Calculated properties

The (-112) surface plane of Y<sub>11</sub>Nb<sub>3</sub>O<sub>24</sub> (P1, #1) (O-terminated, with 5 O beneath, from the bulk band edges) was studied in DFT-r2SCAN, where its E<sub>vac</sub> − E<sub>CBM</sub> equals 2.76 eV.